DFT results

| formula | symmetry | case | method | remark | result |
|---|---|---|---|---|---|
| MgCuSb | P63mc | - | PBEsol | - | density of electronic states g(E) within roughly 0.2 eV on either side of the Fermi level 0.142 states/eV per atom; polycrystalline shear modulus in the Voigt-Reuss-Hill approximation 34.05 GPa; modulus of elasticity (Hill average) 88.37 GPa; elastic stiffness coefficient c11 125.5 GPa; elastic stiffness coefficient c12 69.57 GPa; elastic stiffness coefficient c13 34.98 GPa |
| MnZrS3 | P21/m | (100) surface, 13.9 Å film | optB86b-vdW | - | density of electronic states g(E) within roughly 0.2 eV on either side of the Fermi level 0.376 states/eV per atom; spin polarisation near the Fermi level 26.83 %; max. atomic spin moment m_s 4.171 Bohr magnetons |
| MgRh2Zn2 | P4/mbm | (100) surface, 3.4 Å film | LDA | - | density of electronic states g(E) within roughly 0.2 eV on either side of the Fermi level 0.598 states/eV per atom |
| Ir2Zn2B | P4/mbm | (100) surface, 11.3 Å film | MS-PBEl | doubtful | density of electronic states g(E) within roughly 0.2 eV on either side of the Fermi level 0.392 states/eV per atom |
| FeCuAl | P4/nmm | (100) surface, 5.8 Å film | PBEsol | - | density of electronic states g(E) within roughly 0.2 eV on either side of the Fermi level 0.643 states/eV per atom; spin polarisation near the Fermi level -42.33 %; max. atomic spin moment m_s 2.717 Bohr magnetons |
| Sc2TiZn3 | P4/mmm | - | GAM | - | density of electronic states g(E) within roughly 0.2 eV on either side of the Fermi level 0.964 states/eV per atom |
| IrAu2Zn5(100) | I4/mmm, tetragonal | 4.0 Å thick layer | LDA | - | density of electronic states g(E) within roughly 0.2 eV on either side of the Fermi level 0.327 states/eV per atom |
| Ca2Pd2Ga(100) | C2/c, monoclinic | 14.3 Å thick layer | HSE06 | - | density of electronic states g(E) within roughly 0.2 eV on either side of the Fermi level 0.373 states/eV per atom |
| Mn2FeB2 | P4/mbm | (101) surface, 5.1 Å film | BEEF-vdW | - | density of electronic states g(E) within roughly 0.2 eV on either side of the Fermi level 0.743 states/eV per atom; spin polarisation near the Fermi level 12.70 %; max. atomic spin moment m_s 3.189 Bohr magnetons |
| Nb8Mn | I4/mmm, tetragonal | - | HSE06 | - | density of electronic states g(E) within roughly 0.2 eV on either side of the Fermi level 0.964 states/eV per atom |
| LaCuGa3 | I4mm, tetragonal | - | r²SCAN | - | density of electronic states g(E) within roughly 0.2 eV on either side of the Fermi level 0.298 states/eV per atom |
| LaRh2CoGa4(11-20) | R-3m, rhombohedral | 4.2 Å thick layer | HSE06 | - | density of electronic states g(E) within roughly 0.2 eV on either side of the Fermi level 0.416 states/eV per atom |
| TaIr5 | Cmmm | (010) surface, 17.4 Å film | HSE03 | - | density of electronic states g(E) within roughly 0.2 eV on either side of the Fermi level 0.652 states/eV per atom |
| TiAlN | I-4m2 | - | HSEsol | - | density of electronic states g(E) within roughly 0.2 eV on either side of the Fermi level 0.423 states/eV per atom |
| anti-CdCl2-type Y2C(10-11) | - | 6.1 Å thick layer | WC | - | density of electronic states g(E) within roughly 0.2 eV on either side of the Fermi level 1.454 states/eV per atom |
| ScRhPtIn | - | (100) film, around 11 angstroms thick, outermost indium swapped out for cadmium | r²SCAN | - | density of electronic states g(E) within roughly 0.2 eV on either side of the Fermi level 0.503 states/eV per atom |
| BaMg5Pt2(010) | Immm, orthorhombic | 12.2 Å thick layer | vdW-DF-C09 | - | density of electronic states g(E) within roughly 0.2 eV on either side of the Fermi level 0.554 states/eV per atom |
| Al5Se8(001) | F-43m, cubic | 10.4 Å thick layer | PBEsol | - | density of electronic states g(E) within roughly 0.2 eV on either side of the Fermi level 0.349 states/eV per atom |
| Hf4GaGeC2 | P-6m2, hexagonal | - | PBEsol | - | density of electronic states g(E) within roughly 0.2 eV on either side of the Fermi level 0.326 states/eV per atom; polycrystalline shear modulus in the Voigt-Reuss-Hill approximation 108.7 GPa; modulus of elasticity (Hill average) 265.3 GPa; elastic stiffness coefficient c11 302.3 GPa; elastic stiffness coefficient c12 80.45 GPa; elastic stiffness coefficient c13 94.26 GPa |
| Ni3GeSi(11-20) | P-6m2, hexagonal | 9.5 Å thick layer | r2SCAN+rVV10 | - | density of electronic states g(E) within roughly 0.2 eV on either side of the Fermi level 0.561 states/eV per atom |
| NbW2(10-10) | P-3m1, trigonal | 15.6 Å thick layer | r2SCAN+SOC | - | density of electronic states g(E) within roughly 0.2 eV on either side of the Fermi level 0.647 states/eV per atom |
| BaCo2B2 | I4/mmm | - | mBEEF | - | density of electronic states g(E) within roughly 0.2 eV on either side of the Fermi level 0.335 states/eV per atom |
| NpAu2Si2 | I4/mmm | - | PBEsol | - | density of electronic states g(E) within roughly 0.2 eV on either side of the Fermi level 1.698 states/eV per atom; spin polarisation near the Fermi level 85.63 %; max. atomic spin moment m_s 3.757 Bohr magnetons |
| ZrNb2WN4 | P3m1 | (11-20) surface, 5.9 Å film | r²SCAN | - | density of electronic states g(E) within roughly 0.2 eV on either side of the Fermi level 0.511 states/eV per atom |